{"compound": "Co2Ni3Ru3Ge2Si6", "space_group": "P1", "method": "PBEsol", "electronic density of states near the Fermi level (within about 0.4 eV) [states/eV per atom]": 0.364, "mixing energy relative to CoNi3GeSi3 and CoRu3GeSi3 in the R3 structure [meV per atom]": -52.26}